DFT results

1. K2CoV2O7 (P-421m), F substituting for O (next to 2 V), 1 in 14: r2SCAN+rVV10 cell spin magnetic moment 7 Bohr magnetons, maximum spin magnetic moment on a single atom 2.492 Bohr magnetons